DFT results

1. Au (gold) [Pm-3n, cubic]: r²SCAN, with independent particles film's extinction coefficient k at 365 nm 2.25, film's refractive index n at 365 nm 1.90
2. GdBiV2O8 [I-4m2]: DFT-HSE06 (remark: the magnetic order is undecided) magnetic moment 0.58 μB per atom
3. AgAl3As2Te2 [P-4m2, tetragonal]: HSE06, on the structure from r²SCAN+rVV10 electronic permittivity in HSE06 7.74
4. Fe2Ir [I4/mmm, tetragonal]: DFT-r2SCAN formation energy -0.17 eV per atom
5. CaBi2Se4 [Pm, monoclinic]: DFT-r2SCAN formation energy -0.93 eV per atom
6. Sc3Zr2Sb3 [P6_3/mcm, hexagonal]: DFT-r2SCAN formation energy -0.92 eV per atom
7. Sn2TeSe [Pm, monoclinic]: r²SCAN+rVV10 formation energy -0.34 eV per atom
8. Ca3GeN3 [R-3, rhombohedral]: Boltzmann equation in r²SCAN share of the lattice thermal conductivity that is tunnelling between modes at 300 K by the Boltzmann equation in r2SCAN 5.18 %, ratio of the best direction's lattice thermal conductivity to the worst's at 300 K by the Boltzmann equation in r2SCAN 1.11, lattice thermal conductivity in its worst direction at 300 K by the Boltzmann equation in r2SCAN 6.43 W/(m K), mean width of the phonons, as a share of their frequency, at 300 K by the Boltzmann equation in r2SCAN 1.61 %, mean lattice thermal conductivity in r2SCAN at 300 K 6.9 W/(m K)